Simulation summary

| Formula | System | Method | Remark | Result |
|---|---|---|---|---|
| methylated amorphous SiO2 (a model of SiOCH), with 2.8 Si-CH3 and 1.4 OH per nm² | reaction OH* + imidazole → N2C3H3* + H2O, 1.45 nm² cell, gas at 10 Pa | transition-state theory on rev-vdW-DF2//r2SCAN+rVV10 | not checked against measurements; one patch of a glass that a learned potential made; the slab may have a lower form | −kB d ln k_des/d(1/T) of the gaseous product at 250 °C 0.38 eV; log10 k_des (k_des in s⁻¹) for the gaseous product at 250 °C 11.4 |
| amorphous InGaZnO4 with 6.9×10¹⁴ OH/cm² | reaction [C6H6N]* + HfCl4 → Cl* + [C6H6N]HfCl3 at a full inhibitor layer of aniline (bound by aniline + OH* → C6H6N* + H2O; 4.3 per nm²), less one molecule per cell,, 1.16 nm² supercell, gas pressure 10 Pa | transition-state theory on r2SCAN+rVV10 | not checked against measurements; one patch of a glass that a learned potential made; the separated products may be too high; the slab has a lower form; with estimated vibrations | −kB d ln k_des/d(1/T) of the gaseous product at 250 °C 1.11 eV; log10 of the prefactor of desorption of the gaseous product in s⁻¹ at 250 °C 20.5; log10 k_des (k_des in s⁻¹) for the gaseous product at 250 °C 9.8 |
| amorphous Ta2O5 with 4.7×10¹⁴ OH/cm² | reaction O-H* + HfCpCl3 → O-Hf(C5H5)Cl2* + HCl (HfCpCl3 = trichloro(cyclopentadienyl)hafnium), 1.27 nm² supercell, gas pressure 10 Pa | transition-state theory on HSE06-D3(BJ)//r2SCAN+rVV10 | not checked against measurements; one patch of a glass that a learned potential made; other bonds change too; the slab has a lower form; with estimated vibrations | −kB d ln k_des/d(1/T) of the gaseous product at 250 °C 0.57 eV; log10 k_des (k_des in s⁻¹) for the gaseous product at 250 °C 10.6 |
| bare Cu(111) slab | reaction [C5HF6O2]* + Ru(tmm)(CO)3 → [C5HF6O2]Ru(tmm)(CO)2* + CO (Ru(tmm)(CO)3 = tricarbonyl(trimethylenemethane)ruthenium) at a full inhibitor layer of hexafluoroacetylacetone (enol) (bound by Hhfac → C5HO2F6* + ½ H2; 2.7 per nm²), 1.48 nm² supercell, gas pressure 10 Pa | transition-state theory on optB88-vdW//r2SCAN+rVV10 | not checked against measurements; the separated products may be too high; with estimated vibrations | −kB d ln k_des/d(1/T) of the gaseous product at 250 °C 0.27 eV; log10 k_des (k_des in s⁻¹) for the gaseous product at 250 °C 11.5 |
| amorphous WO3 with 4.1 OH/nm² (model of the native oxide on W) | reaction O-H* + HfCp2Me2 → O-Hf(C5H5)2Me* + CH4 (HfCp2Me2 = bis(cyclopentadienyl)dimethylhafnium), 1.46 nm² supercell, gas pressure 10 Pa | transition-state theory on rev-vdW-DF2//r2SCAN+rVV10 | not checked against measurements; one patch of a glass that a learned potential made | −kB d ln k_des/d(1/T) of the gaseous product at 250 °C 0.10 eV; log10 k_des (k_des in s⁻¹) for the gaseous product at 250 °C 11.7 |
| bare Ru(0001) slab | reaction C6H13S* + H2O → HexSH + OH* at a full inhibitor layer of hexanethiol (bound by HexSH → C6H13S* + ½ H2; 5.7 per nm²), 1.57 nm² supercell, gas pressure 10 Pa | transition-state theory on r2SCAN+rVV10 | this method missed its lab check on layers' densities and losses | −kB d ln k_des/d(1/T) of the gaseous product at 250 °C 1.69 eV; log10 of the prefactor of desorption of the gaseous product in s⁻¹ at 250 °C 19.3; log10 k_des (k_des in s⁻¹) for the gaseous product at 250 °C 3.0 |
| amorphous Al2O3 with 7.2×10¹⁴ OH/cm² | reaction [C2H3O2]* + Mo(MeCp)(CO)2(NO) → [C2H3O2]Mo(MeCp)(CO)(NO)* + CO (Mo(MeCp)(CO)2(NO) = dicarbonyl(methylcyclopentadienyl)(nitrosyl)molybdenum) at a full inhibitor layer of acetic acid (bound by AcOH + OH* → C2H3O2* + H2O; 5.4 per nm²), less one molecule per cell,, 1.11 nm² supercell, gas pressure 10 Pa | transition-state theory on r2SCAN+rVV10 | not checked against measurements; one patch of a glass that a learned potential made; the reference layer relaxed to a lower form; the slab has a lower form; with estimated vibrations | −kB d ln k_des/d(1/T) of the gaseous product at 250 °C 0.16 eV; log10 of the prefactor of desorption of the gaseous product in s⁻¹ at 250 °C 13.8; log10 k_des (k_des in s⁻¹) for the gaseous product at 250 °C 12.2 |
| amorphous HfO2 with 6.7×10¹⁴ OH/cm² | reaction O-H* + MoF6 → O-MoF5* + HF (with that O pulled off the surface), 1.19 nm² supercell, gas pressure 10 Pa | transition-state theory on rev-vdW-DF2//r2SCAN+rVV10 | not checked against measurements; one patch of a glass that a learned potential made; other bonds change too; with estimated vibrations | −kB d ln k_des/d(1/T) of the gaseous product at 250 °C 0.62 eV; log10 k_des (k_des in s⁻¹) for the gaseous product at 250 °C 11.1 |
| Cu2O(100) with 5.6 bridging OH/nm² (model of native copper oxide) | reaction Mo(cht)(CO)3 → Mo(cht)(CO)2* + CO (Mo(cht)(CO)3 = tricarbonyl(cycloheptatriene)molybdenum), 1.43 nm² supercell, gas pressure 10 Pa | transition-state theory on r2SCAN+rVV10 | not checked against measurements | −kB d ln k_des/d(1/T) of the gaseous product at 250 °C 0.49 eV; log10 of the prefactor of desorption of the gaseous product in s⁻¹ at 250 °C 15.9; log10 k_des (k_des in s⁻¹) for the gaseous product at 250 °C 11.1 |
| (0001) surface of wurtzite CoO bearing 5.7 bridging OH groups per square nanometre, representing cobalt native oxide | reaction O-H* + MoO2Cl2 → O-MoO2Cl* + HCl at a full inhibitor layer of acetic acid (bound by AcOH + OH* → C2H3O2* + H2O; 5.7 per nm²), less one molecule per cell,, 1.40 nm² supercell, gas pressure 10 Pa | transition-state theory on optB88-vdW//r2SCAN+rVV10 | not checked against measurements; this method nearly closes the oxide's gap; with estimated vibrations | −kB d ln k_des/d(1/T) of the gaseous product at 400 °C 0.46 eV; log10 k_des (k_des in s⁻¹) for the gaseous product at 400 °C 11.5 |
| TiN(111) + 1 ML O (next-layer N sites) + 1/3 ML H (on O) | reaction O-H* + HfCpCl3 → O-Hf(C5H5)Cl2* + HCl (HfCpCl3 = trichloro(cyclopentadienyl)hafnium), 0.93 nm² supercell, gas pressure 10 Pa | transition-state theory on optB88-vdW//r2SCAN+rVV10 | not checked against measurements; other bonds change too | −kB d ln k_des/d(1/T) of the gaseous product at 250 °C 0.33 eV; log10 k_des (k_des in s⁻¹) for the gaseous product at 250 °C 11.6 |
| amorphous TiO2 with 4.1 OH per nm² | reaction O-H* + TiCl4 → O-TiCl3* + HCl, 1.46 nm² cell, gas at 10 Pa | transition-state theory on HSE06-D3(BJ)//r2SCAN+rVV10 | not checked against measurements; one patch of a glass that a learned potential made | −kB d ln k_des/d(1/T) of the gaseous product at 250 °C 0.38 eV; log10 k_des (k_des in s⁻¹) for the gaseous product at 250 °C 11.6 |